DFT results

With HSE03, we obtain for the (100) surface of PbFCl-type gadolinium oxide chloride (film thickness 3.9 Å) a theoretical band gap of 5.87 eV. Calculations on K2RbAg3O6 (P2/m) with HSE06 hybrid DFT (remark: doubtful: the step to a band edge, which was taken from another method's bands, may not hold here) yield a theoretical band gap of 2.17 eV. Calculations on the (010) surface of BiAsS₃ (Pnma, #62) (film thickness 3.8 Å) with HSE06 hybrid DFT yield a theoretical band gap of 2.96 eV. With HSE06 hybrid DFT, we obtain for the (100) surface of Au6AgIn3 (P21/m) (8.2 Å film) a theoretical band gap of 0.00 eV.